Simulation summary

CoSiGe (space group F-43m, #216); DFT-LDA; DOS near EF (about ±0.4 eV) 0.395 states/eV per atom; E_mix (ref. CoSi2 and CoGe2, both Fm-3m) 46.26 meV atom⁻¹
HfSnS2Te2 (space group P-3m1, #164); HSE06+D3(BJ); DOS near EF (about ±0.4 eV) 0.154 states/eV per atom
5H-CaAlSi (space group P-6m2, #187), Ge dopant on a Si site (site 3 of 3), 1 of 20 replaced; HISS; DOS near EF (about ±0.4 eV) 0.238 states/eV per atom
YbNi2Ge2 (space group I4/mmm, #139), neutral B at an interstitial site, 25 atoms per supercell; r2SCAN meta-GGA (remark: doubtful: the average over energy may be far from the value at the Fermi level itself, and can even change the other way); DOS near EF (about ±0.4 eV) 2.321 states/eV per atom
NiCu2Sn4 (space group R-3m, #166), Co dopant on a Cu site, 1 of 8 replaced; HSE06 hybrid DFT; DOS near EF (about ±0.4 eV) 0.327 states/eV per atom
Ta8CrMo11C8N12 (space group P3m1, #156); rev-vdW-DF2; DOS near EF (about ±0.4 eV) 0.254 states/eV per atom
BaZnGa (space group Pnma), neutral Ga vacancy, 24-atom cell; HSE12s; DOS near EF (about ±0.4 eV) 0.512 states/eV per atom
titanium(III) oxybromide (TiOBr) (space group Pmmn, #59), Se dopant on a Br site, 1 of 8 replaced; r2SCAN+D3(BJ) (remark: doubtful: the cells may differ in a second way, such as a distortion that only some of them made, so their differences needn't come from the stated change); DOS near EF (about ±0.4 eV) 0.603 states/eV per atom
ZrNi2Si2 (space group I4/mmm, #139), Ru dopant on a Si site, 1 of 10 replaced; HISS; DOS near EF (about ±0.4 eV) 0.360 states/eV per atom
Ba2Au3SnSb4 (space group C222, #21), Ca dopant on a Ba site, 1 of 6 replaced; SOGGA11; DOS near EF (about ±0.4 eV) 0.324 states/eV per atom
RuPb2 (space group P4/mmm, #123); GGA-PBEsol; DOS near EF (about ±0.4 eV) 0.990 states/eV per atom
ordered Hf0.25Zr0.75Zn2 (space group P3m1, #156), neutral Zr vacancy (next to 1 Hf, 12 Zn and 3 Zr), 36 atoms per supercell; HSE06 hybrid DFT; DOS near EF (about ±0.4 eV) 0.683 states/eV per atom
PdCuSn4 (space group Fmmm, #69); BLYP; DOS near EF (about ±0.4 eV) 0.416 states/eV per atom
MgNi3 (space group P-4m2, #115), neutral Ni vacancy (12-fold site), 24 atoms per supercell; HISS; DOS near EF (about ±0.4 eV) 0.523 states/eV per atom
Zr3Ir4 (space group R-3, #148); LAK; DOS near EF (about ±0.4 eV) 0.554 states/eV per atom
Ru3RhPt (space group P3m1, #156), Ga dopant on a Pt site (next to 6 Pt, 3 Rh and 3 Ru), 25% Ga-doped; r2SCAN meta-GGA; DOS near EF (about ±0.4 eV) 0.997 states/eV per atom
L10 NiPt, Na dopant on a Ni site, 1 of 16 replaced; vdW-DF2; DOS near EF (about ±0.4 eV) 1.452 states/eV per atom; spin polarization near the Fermi level -23.50 %; total magnetic moment per cell 12.71 μ_B; maximum local spin moment 0.697 μ_B
ordered CaNbSn0.25Ge0.75 (space group Amm2, #38); vdW-DF2; DOS near EF (about ±0.4 eV) 0.626 states/eV per atom
Ta5VC3 (space group P3m1, #156), neutral Ta vacancy (site 3 of 5), 36 atoms per supercell; GGA-PBEsol; DOS near EF (about ±0.4 eV) 0.482 states/eV per atom
YSc2Zn (space group P4/mmm, #123), neutral B at an interstitial site, 32 atoms per supercell; DFT-LDA; DOS near EF (about ±0.4 eV) 1.279 states/eV per atom
PtPd2Cu9 (space group P4/mmm, #123), neutral Cu vacancy (site 3 of 4), 48 atoms per supercell; HSE06 hybrid DFT; DOS near EF (about ±0.4 eV) 0.246 states/eV per atom
Mg3TaIr4 (space group P4/mmm, #123), Ni dopant on an Ir site, 1 of 16 replaced; GGA-PBEsol; DOS near EF (about ±0.4 eV) 0.259 states/eV per atom
CaGe2P2 (space group R-3m, #166), Sb dopant on a Ge site, 1 of 14 replaced; rVV10; DOS near EF (about ±0.4 eV) 0.194 states/eV per atom
4Hb-TaS2 (space group P63/mmc); r2SCAN meta-GGA; DOS near EF (about ±0.4 eV) 0.512 states/eV per atom